Calculated properties

Compound	Space group	Case	Functional	Remark	Result
orthorhombic Ge4Hf5	Pnma, orthorhombic	O_i	r2SCAN meta-GGA	-	Eb of one added O atom 3.18 eV; volume change on inserting one O atom 7.4 Å3; difference in total cell magnetic moment (with minus without one interstitial O atom) 0.00 μB
monoclinic AgCd2InS4	Cm, monoclinic	(010) face	HSE06, as a correction to r²SCAN+rVV10	about 0.8 eV less on a face of like energy	ionization energy (HSE06) 6.06 eV; electron affinity χ of the lowest-energy surface calculated with HSE06 4.73 eV
tetragonal AlAs3Ca2Pt7	I-4m2, tetragonal	(118) face	r2SCAN meta-GGA	-	specific surface energy 1.10 J m-2
rhombohedral C4NbZr3	R-3m, rhombohedral	-	r2SCAN meta-GGA	-	magnetization M 0.00 μ_B/atom